Compound, Space group, System, Functional, Remark, Result
FePd, "Pm-3m, #221", under 1.5 GPa, MEAM (force field), not the ground state, mean atomic volume 13 Å³/atom
hexagonal Pt2Si, -, -, DFT-LDA, -, electronic density of states near the Fermi level (within about 0.2 eV) 0.199 states/eV per atom
Cd2ZrTiO4S2, "I4mm, #107", -, DFT-LDA, -, crystallographic density D_x 5.291 g cm⁻³; avg. NN distance r_NN 2.113 angstrom; cell length a 5.321 angstrom; c-axis length 10.91 angstrom; average distance from the Cd site to its 4 nearest neighbors 2.449 angstrom
SiNb2N3, "P-3m1, #164", -, DFT (PBE), -, E_f -0.7 eV per atom
Ho2NdMn13B2, "C222, #21", -, DFT (PBE), -, mean atomic volume 14 Å³/atom
GeSSe, "P3m1, #156", -, PET-MAD-S 1.6+D3(BJ) (machine-learned potential), -, elastic tensor component C44 8.41 GPa
Lu4S5O, "Cm, #8", -, MACE-MPA-0+D3(BJ) (machine-learned potential), -, E_f -2.4 eV per atom
LuNbO2Se2, "P-4m2, #115", under 4 GPa, DFT-LDA, -, mean atomic volume 17 Å³/atom
NaAgCl2, "P4/mmm, #123", -, DFT (PBE), without LO-TO splitting, top zone-centre optical mode 189 cm^-1
Sn3S5Se, "P3m1, #156", -, PBE+D3(BJ), -, mean atomic volume 23 Å³/atom
KLiTa2O6, "Amm2, #38", -, SevenNet-0 (machine-learned potential), -, min. optical phonon freq. at Γ (imag. as negative) -181.4 cm^-1
Zr3N2O3, "Cmcm, #63", "(001)-plane biaxial strain: +2.4%, cell clamped out of plane", SevenNet-0 (machine-learned potential), -, strain energy 19.08 meV/atom; mean biaxial stress (tension positive) 8.138 GPa
RuFeS4, "P2/m, #10", biaxially strained by +1.5% in the (010) plane, DFT (PBEsol), -, mean atomic volume 14 Å³/atom
Na2NbOsO6, "R-3, #148", -, MACE-MPA-0 (machine-learned potential), -, mean atomic volume 12 Å³/atom
AlVAs2Br2, "I-4m2, #119", biaxially strained by +1% in the (001) plane, r2SCAN meta-GGA, doubtful, electronic density of states near the Fermi level (within about 0.2 eV) 0.991 states/eV per atom
Sr3SnTi2O9, "Cmmm, #65", biaxially strained by +1.6% in the (001) plane, DFT (PBEsol), -, mean atomic volume 13 Å³/atom